Computed values

compound & symmetry & case & theory & remark & defect formation energy at the valence band maximum (q = -3) [eV] \\
\hline
HfZrO$_4$ & Cmmm, orthorhombic & tantalum in an interstitial position, optimal growth conditions for doping, Ta at 0 eV on a chemical-potential scale where the pure element is 0 & r²SCAN with HSE06 band edges & a lower state may be missing; not checked against measurements & 18.80 \\